{"compound": "(010)-oriented Y2PtSi surface", "space_group": "Amm2, #38", "system": "film thickness 5.9 Å", "method": "DFT-r2SCAN", "surface energy σ [J m-2]": 1.49}
{"compound": "(11-20)-oriented LaYGa2Al2 surface", "space_group": "P-3m1, #164", "system": "film thickness 8.6 Å", "method": "r2SCAN+SOC", "E_vac − E_F [eV]": 3.98}
{"compound": "(10-10)-oriented ScCuIn surface", "space_group": "P-62m, #189", "system": "film thickness 19.0 Å", "method": "DFT-HSE06", "E_vac − E_F [eV]": 3.76}
{"compound": "Ti5TaC5", "space_group": "P-1, #2", "system": "neutral C-site vacancy (V_C) (site 2 of 3), supercell size: 33 atoms, reference: pure elements", "method": "DFT-PBEsol", "remark": "doubtful: it relaxed to a cell whose proportions differ from the given one's by over 8%", "formation energy E_f [eV]": 2.08}
{"compound": "MnFe14Ge", "space_group": "Cmmm, #65", "system": "neutral Fe-site vacancy (V_Fe) (site 3 of 6), supercell size: 32 atoms, reference: pure elements", "method": "MACE-MPA-0 (machine-learned potential)", "formation energy E_f [eV]": 1.38}
{"compound": "SrCa2Zn2Ga2", "space_group": "R-3m, #166", "method": "DFT-PBEsol", "wavenumber of the lowest-lying optical phonon at the Brillouin zone centre (negative if imaginary) [cm-1]": 61.38}
{"compound": "(010)-oriented copper germanate surface", "space_group": "P21/c, #14", "system": "film thickness 13.5 Å", "method": "SevenNet-l3i5 (machine-learned potential)", "surface energy σ [J m-2]": 0.84}
{"compound": "Zn2AlInN2O2", "space_group": "Pc, #7", "method": "N12-SX", "calculated electronic band gap [eV]": 2.46}
{"compound": "A15 Ti3Pt", "system": "substitutional Ca on the Ti site (Ca_Ti), 1 of 24 replaced", "method": "DFT-PBEsol", "density of states N(E) averaged over approximately E_F ± 0.4 eV [states/eV per atom]": 1.264}
{"compound": "Zr2BN", "space_group": "Cmcm, #63", "method": "DFT-PBEsol", "density of states N(E) averaged over approximately E_F ± 0.2 eV [states/eV per atom]": 0.282}
{"compound": "(100)-oriented α-yttrium fluorosulfide surface", "system": "film thickness 14.9 Å", "method": "SG4", "calculated minimum direct energy gap [eV]": 1.599}
{"compound": "(100)-oriented Mg8Pd2Sn3 surface", "space_group": "Cmmm, #65", "system": "film thickness 8.7 Å", "method": "DFT-PBEsol", "remark": "doubtful", "density of states N(E) averaged over approximately E_F ± 0.2 eV [states/eV per atom]": 0.370}
{"compound": "(001)-oriented BaSr2Pd surface", "space_group": "Cmcm, #63", "system": "film thickness 15.5 Å", "method": "DFT-PBEsol", "surface energy σ [J m-2]": 0.39}
{"compound": "Ti4ZnGe7", "space_group": "I-4m2, #119", "method": "DFT (LDA)", "density of states N(E) averaged over approximately E_F ± 0.4 eV [states/eV per atom]": 0.400}
{"compound": "ZrNb2Si2C5", "space_group": "P3m1, #156", "system": "substitutional Sn on the C site (Sn_C) (next to 4 Nb), 1 of 20 replaced", "method": "DFT-PBEsol", "density of states N(E) averaged over approximately E_F ± 0.4 eV [states/eV per atom]": 0.268}
{"compound": "Tl2MnBr4Cl2", "space_group": "I4/mmm, #139", "method": "PET-OMat-S (machine-learned potential)", "Γ-point frequency of the computational cell's topmost phonon branch [cm-1]": 339.5}
{"compound": "Ti2Ga", "space_group": "Cmcm, #63", "system": "substitutional Mo on the Ti site (Mo_Ti) (next to 4 Ga and 8 Ti), 1 of 24 replaced", "method": "DFT-r2SCAN", "cell parameter a [Å]": 3.065, "lattice constant b [Å]": 13.90, "cell parameter along the c axis [Å]": 4.518, "average distance from the dopant site to its 12 nearest neighbors [Å]": 2.824, "change in cell volume per atom [%]": -0.330}
{"compound": "Pt5Ag3", "space_group": "Cm, #8", "system": "substitutional Al on the Pt site (Al_Pt) (site 1 of 3), 1 of 20 replaced", "method": "DFT-r2SCAN", "cell parameter a [Å]": 5.671, "lattice constant b [Å]": 16.09, "cell parameter along the c axis [Å]": 2.777, "average distance from the dopant site to its 12 nearest neighbors [Å]": 2.809, "change in cell volume per atom [%]": -0.235}
{"compound": "(110)-oriented Ti4Nb4Rh surface", "space_group": "I4/mmm, #139", "system": "film thickness 13.6 Å", "method": "HISS", "E_vac − E_F [eV]": 4.95}
{"compound": "BaBi2O6", "space_group": "P-31m", "system": "(11-20) surface, 5.6 Å film", "method": "r2SCAN+D4", "electron affinity χ [eV]": 5.82}
{"compound": "LiTaCoGa", "space_group": "F-43m, #216", "system": "substitutional Mo on the Ta site (Mo_Ta), 1 of 8 replaced", "method": "DFT-HSE06", "remark": "doubtful: it includes the strain energy of another functional's geometry", "ΔE_sub [eV]": 1.83}
{"compound": "CaCu2Zn2", "space_group": "I4/mmm", "system": "neutral Cu interstitial, 25-atom cell", "method": "DFT (LDA)", "density of states N(E) averaged over approximately E_F ± 0.4 eV [states/eV per atom]": 0.432}
{"compound": "Pb3SnS4", "space_group": "P21/m", "system": "(010) surface, 6.2 Å film", "method": "DFT-HSE06", "ionization potential [eV]": 4.76}
{"compound": "Al6P2As3Sb", "space_group": "P3m1, #156", "system": "substitutional Te on the As site (Te_As) (site 3 of 3), 1 of 12 replaced", "method": "SCAN+rVV10", "remark": "doubtful: it includes the strain energy of another functional's geometry", "ΔE_sub [eV]": 1.50}
{"compound": "Ta2Nb2TiC5", "space_group": "R3m, #160", "system": "substitutional vanadium on the Nb site (site 2 of 2), 1 of 8 replaced", "method": "SG4", "remark": "doubtful: it includes the strain energy of another functional's geometry", "ΔE_sub [eV]": 0.64}
{"compound": "PdSnSe4", "space_group": "P2/m", "system": "sheet, 1 layer", "method": "r2SCAN+rVV10", "electron affinity χ [eV]": 5.25}
{"compound": "Mg4La2PtCu", "space_group": "Amm2, #38", "method": "DFT-r2SCAN", "cell parameter a [Å]": 8.227, "lattice constant b [Å]": 4.401, "cell parameter along the c axis [Å]": 10.35}
{"compound": "Pt7Cu", "space_group": "Fm-3m, #225", "system": "substitutional Bi on the Cu site (Bi_Cu), 1 of 4 replaced", "method": "r2SCAN+rVV10+SOC", "density of states N(E) averaged over approximately E_F ± 0.4 eV [states/eV per atom]": 1.028}
{"compound": "CoTeMoO6", "system": "neutral Mo vacancy in a sheet, 36-atom cell", "method": "DFT-r2SCAN", "remark": "not the ground state", "vertical distance between the top and bottom atoms [Å]": 8.623, "average displacement of first-nearest-neighbor atoms away from the defect site [Å]": -0.093, "max. displacement of host atoms [Å]": 1.853}
{"compound": "(010)-oriented Tl2Cu2HfS4 surface", "space_group": "C2/m, #12", "system": "film thickness 5.6 Å", "method": "DFT-HSE06", "calculated electronic band gap [eV]": 2.05}
{"compound": "YCuSe2", "space_group": "P3m1", "system": "neutral Se vacancy (4-fold site), 36-atom cell", "method": "DFT-HSE06", "calculated largest eigenvalue gap in the neighborhood of the Fermi level [eV]": 2.179}
{"compound": "RbNaCdO2", "space_group": "C2/c, #15", "method": "DFT-r2SCAN", "cell volume per atom [Å³/atom]": 18.1}